1. monoclinic Hf0.5Zr0.5O2, space group P21/c, with Ca on 6.25% and Ta on 12.5% of cation sites, no applied stress, one SQS realization with cell contents Hf13Zr13Ta4Ca2O64: HSE06 on r2SCAN+rVV10 geometries (remark: not checked against measurements) highest occupied electronic level measured from that of the polar Pca2_1 structure, with energies lined up at the anions -0.14 eV, CBM position referenced to the CBM of the polar Pca21 phase, using anion alignment -0.04 eV